| compound | symmetry | method | lowest ω_opt(Γ) (< 0 if imaginary) [1/cm] |
|---|---|---|---|
| RbKTe5 | Cm | r²SCAN | 46.32 |
| monoclinic C16H6N4O4 | No. 4 | r2SCAN+D3(BJ) | 26.55 |